Formula & Space group & Functional & Remark & Bulk modulus [GPa] \\
\hline
Ba2SrSc & P4mm & optB88-vdW & - & 14 \\
Lu$_2$BiPO$_6$ & R3m, no. 160 & MACE-MPA-0+D3(BJ) (machine-learned potential) & - & 81 \\
Al$_2$SiTe & I$\bar{4}$2d, no. 122 & PBE0 & - & 59 \\
CaTlSeBr & R3m, no. 160 & LDA & - & 28 \\
TiIrRhSn & I$\bar{4}$m2, no. 119 & GGA-PBEsol & - & 223 \\
Ta$_5$Mo & P4/mmm, no. 123 & EAM (force field) & - & 200 \\
LiCuGa$_2$SeS$_3$ & P1, no. 1 & SevenNet-0 (machine-learned potential) & - & 51 \\
Y2Pt3PdGa2 & P3m1 & GGA-PBEsol & - & 139 \\
BiRhI$_6$ & C2, no. 5 & PET-MAD-S 1.6+D3(BJ) (machine-learned potential) & - & 14 \\
Sc2Se3 & R-3m & optPBE-vdW & - & 31 \\
MnFe2Co & I4/mmm & MEAM (force field) & - & 183 \\
CoNi3Al8 & Pm-3m & PET-OMat-S (machine-learned potential) & - & 107 \\
ordered Sc$_{0.5}$Ga$_{0.25}$Al$_{0.25}$N & I$\bar{4}$, no. 82 & GGA-PBEsol & - & 167 \\
Hg4Mg2SeTe5 & Cm & SevenNet-l3i5 (machine-learned potential) & - & 34 \\
PtAuNi2Si2 & P3m1 & PET-OMat-S (machine-learned potential) & - & 138 \\
Eu$_2$AgMg & Amm2, no. 38 & r²SCAN & doubtful: it relaxed to a cell whose proportions differ from the given one's by over 8% & 24 \\